Calculated properties

crystal	space group	functional	remark	magnetic moment [μ_B/atom]
CrZn12	Im-3	r2SCAN meta-GGA	not the ground state	0.27